Calculated properties

Cd3S2Se in R3, Cl substituting for Se (site 2 of 2), 1 in 4 by r²SCAN+D3(BJ) => theoretical largest energy gap near the Fermi level 1.173 eV, theoretical ε(lowest unoccupied) − ε(highest occupied) 0.000 eV